Simulation summary

Calculations on Si–Si bond scission by OH⁻ in water for the silicon model cluster Si(SiH₃)(OH)₂–SiH₃ (explicit solvation by 2 further H2O, 1 mol dm⁻³ etchant, by an associative mechanism) with ωB97M-V/SMD//B3LYP-D4 (remark: this method missed its lab check) yield a gas-phase electronic term ΔE‡_gas of the Gibbs energy of activation at 25 °C of 35.3 kJ/mol, an implicit solvation contribution to the free energy barrier at 25 °C of 4.6 kJ/mol, a ZPE contribution to ΔG‡ at 25 °C of -1.3 kJ/mol, a thermal enthalpy contribution to the Gibbs free energy of activation at 25 °C of -3.9 kJ/mol and an activation entropy term −TΔS‡ at 25 °C of 9.3 kJ/mol.
With HSE06 on r²SCAN geometries, we obtain for an In atom (bonded to 5 O; 3.87 Å from the defect) at an O vacancy with one H 2.2 Å away (charge -1; as H on metal; the missing O was bonded to 2 In and 1 Ga; the metals nearest to the vacant site are In at 1.4 Å, In at 1.9 Å, Ga at 2.9 Å, Zn at 3.0 Å and Ga at 3.1 Å) in InGaZnO₄ in a low-density amorphous state at 5.53 g/cm³ (remark: such values missed their lab check, which had only other elements; a learned potential made the glass; it may ionize in a larger cell; metals trap two of the electrons, and in HSE06 such forms are almost never as stable as charge +1) a ¹¹⁵In nuclear quadrupole coupling constant (C_Q) of -264 MHz.
Calculations on Si-site P at an a-type TED in SiC (P6₃mc) (4H stacking, [0001] line with b = 1/3⟨11-20⟩, glide on (1-100), lowest-energy reconstruction found for the core, single defect per 10.1 Å length of dislocation) with DFT-r2SCAN (remark: not checked against measurements) yield a charge transition level ε(+1/0) at the dislocation core, relative to the bulk VBM of 0.99 eV and a charge transition level ε(0/-1) at the dislocation core, relative to the bulk VBM of 1.24 eV.
Calculations on an ordered alloy with As on 1 of 16 W sites in W (Im-3m) (neutral W15As cell of symmetry Pm-3m, in tension along [100], other stresses relaxed) with DFT-PBEsol (remark: not checked against measurements; earlier instabilities weren't tested) yield a tensile σ_ideal (first true-stress peak) of 23.7 GPa, a nominal tensile strain at the stress maximum of 12.5 % and a solute-induced relative change in the host's ideal strength in tension of -20.7 %.
Calculations on the recoil ejection of MoS from the surface of initially bare Mo(110), then modified (added S: 1.2 per nm²) (kick along the outward normal to the group MoS as a whole with ligands that it shared with its neighbours, which has 10 Mo-Mo and 3 S-Mo bonds to the surface and whose Mo lies 1.66 Å below the highest atom, 0.84 nm² cell at 0 K, one trajectory after a recoil of 10.77 eV, the departing fragment being the kicked atoms with any ligands that hung on them, less any that have broken away) with r²SCAN molecular dynamics yield a μ of the departing fragment within its integration spheres at 173.78 fs of 4.50 Bohr magnetons, a μ of the departing fragment within its integration spheres at 178.03 fs of 4.51 Bohr magnetons and a μ of the departing fragment within its integration spheres at 233.24 fs of 4.55 Bohr magnetons.
Calculations on an O atom (bonded to 2 In and 2 Zn; 3.95 Å from the defect) at interstitial H (charge +1; as a hydroxyl; nearest metals In at 2.6 Å, In at 2.6 Å, In at 2.6 Å, In at 2.8 Å and Zn at 2.8 Å) in indium zinc oxide (amorphous, 5 In per 1 Zn) with HSE06 on r²SCAN geometries (remark: such values missed their lab check; a learned potential made the glass; includes a lasting rearrangement of the glass; the sign means little, as η is near 1) yield a ¹⁷O NMR quadrupolar coupling parameter C_Q of 2.65 MHz.
Calculations on Heᵢ diffusion in Ta (P4₂/mnm) (at the highest-energy transition state for diffusion along [001], He coordinated by 5 Ta) with DFT-r2SCAN yield a lower local-mode energy ħω_⊥ of helium transverse to the path (frozen host) of 53 meV and a higher He vibrational frequency ħω normal to the jump path in a rigid host lattice of 64 meV.
With r²SCAN-D4/SMD//B3LYP-D4, we obtain for the aqueous cleavage of the Ga-O bond of Ga(OH)2(H2O)-OGa(OH)2(H2O) (a cluster model of Ga2O3) by acetic acid (3 further explicit waters, etchant at 1 mol/L, a path on which the metal first binds the new group) (remark: this method missed its lab check; includes the metal's uptake of water; the metal may hold too few waters; forms with a further bridge, which can be much lower, were left out) a G(intermediate) − G(separated reactants) at 25 °C (bond intact, new non-aqua ligand on the metal) of -40.5 kJ/mol and a ΔG of the product complex vs. separated reactants (25 °C) of -19.7 kJ/mol.